DFT results

near-interfacial V_O defect with one S atom added, a-Al$_{2}$O$_{3}$ on a-InGaZnO$_{4}$, at a depth of 5.1 Å in amorphous Al$_{2}$O$_{3}$ from interface 1 by HISS (remark: one site in one model; a metastable level in HSE06; the passivant doesn't stay bonded at the defect; the defect moves or rebonds away from this site; an unsure charge correction; the same calculation in HSE06 missed its lab check) => defect level (+6/+5) above E$_{V}$ of a-InGaZnO$_{4}$ 3.07 eV
substitutional nitrogen (N_O) near the interface in an amorphous SiO$_{2}$-on-InGaZnO$_{4}$ stack, both layers amorphous, mixed Ga/In/Zn coordination (1/1/1), 6.5 Å inside a-InGaZnO$_{4}$ from interface 1 by DFT-HSE06 (remark: one site in one model; one charge is only metastable; the glass itself may hold the carrier; includes a wider rearrangement of the stack; not converged with the cell's size; an unsure charge correction; this method missed its lab check) => defect level (+4/+3) above E$_{V}$ of a-InGaZnO$_{4}$ 2.88 eV, (+4/+3) charge transition level below the CBM of amorphous InGaZnO$_{4}$ -0.26 eV, defect level (+4/+3) above E$_{V}$ of a-SiO$_{2}$ 3.23 eV, (+4/+3) charge transition level below the CBM of amorphous SiO$_{2}$ 4.24 eV